Pt5Co24 (I-43m, no. 217) by r2SCAN -> log moment slope with log volume 0.46, hydrostatic bulk modulus 223 GPa
AlGaBeSe4 (I-4, no. 82) by r2SCAN -> electron effective mass 0.24 m_e
C17H18N2O (P-1) by r²SCAN+rVV10 -> energy above hull 165 meV/atom, cohesive energy 4.97 eV/atom, density 1.31 g/cm³
AgRuBa6 (P-31c, no. 163) by r2SCAN -> nearest neighbours (Ba–Ru) 3.02 Å, nearest neighbours (Ba–Ag) 3.40 Å
CdMgSe2 (I-42d, no. 122) by r²SCAN+rVV10 -> distance to the next valence band 0.00 eV
IrRhLaSb2 (P4/nmm, no. 129) by r2SCAN -> states at the Fermi level 0.59 per eV per atom
Sn2PtNiLa (P4/nmm, no. 129) by r2SCAN -> volume 21.3 Å³/atom
Cr2Te3 (R-3, no. 148) by r²SCAN+rVV10 -> site moments (Te) -0.20 μB
TiK2F8 (C2/m, no. 12) by HSE06 -> theoretical band gap 5.82 eV
Co4Hf3Mg (R-3m, no. 166) by r2SCAN -> interband ε2 (3 eV) 17, interband ε2 (5 eV) 12
TlCeNiF6 (P-31c) by HSE06 -> sizes of the largest moments within atomic spheres (Ni) 1.76 μB, sizes of the largest moments within atomic spheres (Ce) 0.94 μB
HfF4 (P21/c) by r2SCAN -> formation energy -4.08 eV/atom [measured: HfF4 (monoclinic, C2/c): formation enthalpy = -1931 kJ/mol]
Sr16V12O39 (P1) by r²SCAN+U -> elastic constant (C44) 81.7 GPa, elastic constant (C55) 82.1 GPa, elastic constant (C66) 97.4 GPa, elastic constant (C14) -0.1 GPa, elastic constant (C15) 0.0 GPa, elastic constant (C16) 0.0 GPa
Co2CaBa2O6 (R-3m, no. 166) by r²SCAN+U shifted to the HSE06 gap -> refractive index at 589 nm (across c) 2.09, refractive index at 589 nm (along c) 1.83
AlZn11Hf (C2/m, no. 12) by r2SCAN -> field gradient Vzz (Hf) -2.05 ×10²¹ V/m², field gradient's asymmetry (Hf) 0.34, quadrupole coupling size (Hf) 167 MHz, highest NQR line (Hf) 35.3 MHz, field gradient Vzz (Al) -0.47 ×10²¹ V/m², field gradient's asymmetry (Al) 0.16
CuHf (P4/nmm, no. 129) by r2SCAN -> states at the Fermi level per eV per atom of its element (Hf 5d) 0.69, states at the Fermi level per eV per atom of its element (Cu 3d) 0.054